Simulation summary

- α-cristobalite SiO2(101) with 4.9 single silanols per nm², C atom (in C4H12NSi; bonded to 3 H and N; one of 2 alike) of the adsorbed product of the step O-H* + SiMe2(NMe2)2 → O-SiMe2(NMe2)* + HNMe2, coverage 0.61 per nm²: PBEsol ΔSCF on r²SCAN+rVV10 geometries (remark: its lab check passed, but had no case like this; the product may have lower forms) E<sub>B</sub>(C 1s) (adsorbate-free surface E<sub>vac</sub> = 0, calibrated to one experimental line) 291.21 eV
- amorphous InGaZnO_x (In/Ga/Zn molar ratio 2/1/1), In atom (bonded to 6 O at 2.10 to 2.45 Å), quenched sample no. 6, free of defects: r²SCAN with semicore states (remark: such values missed their lab check, which had only other elements; a learned potential made the glass) ¹¹⁵In C_Q -199 MHz
- Fe adatom on free-standing single-layer hexagonal BN with a four-atom vacancy (one N plus its three nearest neighbours) and 6 O-substituted rim atoms, at the transition state for crossing the sheet: r²SCAN+rVV10 distance from the sheet's mid-plane 0.00 Å, net Bader charge of Fe 0.33 e, Hirshfeld magnetic moment of Fe 3.60 Bohr magnetons, net spin moment 4 Bohr magnetons, shortest iron–oxygen distance 2.28 Å, energy cost of deforming the sheet 0.06 eV
- Co (P63/mmc), Si on Co's site at the basal ⟨a⟩ edge dislocation, Burgers vector 1/3⟨11-20⟩, line along ⟨1-100⟩, glide plane (0001), one defect per 8.7 Å of line: RPBE d<sub>NN</sub>(Si) at the dislocation core 2.36 Å, Löwdin charge on Si at the dislocation core -0.68 e, Hirshfeld-projected atomic moment of silicon at the dislocation core 0.10 Bohr magnetons, core-centre distance of the minimum-energy site 5.0 Å, Voronoi excess volume of its most favourable core site before segregation -2.4 %